{"formula": "(10-10) BaMg2Au3 surface", "sg": "P6/mmm", "xc": "r2SCAN", "specific surface energy [J m⁻²]": 0.65}